Q: What does rev-vdW-DF2 give for WMoSe₄ (space group P3̄m1)?
A: The D_calc is 8.018 g/cc, the mean distance to the closest neighbouring atom is 2.543 angstrom, the lattice parameter a is 3.303 angstrom, the unit-cell parameter c is 26.12 angstrom and the ⟨d_NN⟩ (Se site, 3-fold coordination) is 2.543 angstrom.

Q: What does DFT (PBEsol) give for MgIn₃ (space group Pm3̄m)?
A: The D_calc is 6.498 g/cc, the mean distance to the closest neighbouring atom is 3.218 angstrom, the lattice parameter a is 4.551 angstrom and the ⟨d_NN⟩ (Mg site, 12-fold coordination) is 3.218 angstrom.
Measurements on it find a = 4.6 Å (L1_2 (AuCu3 type)).

Q: What does DFT (r2SCAN) give for TaNb₂C₃ (space group C2/m)?
A: The D_calc is 9.965 g/cc, the mean distance to the closest neighbouring atom is 2.233 angstrom, the lattice parameter a is 11.98 angstrom, the unit-cell parameter b is 3.107 angstrom, the unit-cell parameter c is 7.590 angstrom and the β (conventional cell) is 108.1 degrees.

Task: estimate the DFT (PBE) result for Heusler Ni₂MnSn.
Answer: D_calc 8.690 g/cc, mean distance to the closest neighbouring atom 2.624 angstrom, lattice parameter a 6.059 angstrom and ⟨d_NN⟩ (Sn site, 8-fold coordination) 2.624 angstrom
Measurements on it find a = 6.048 Å (L2_1 (Heusler)).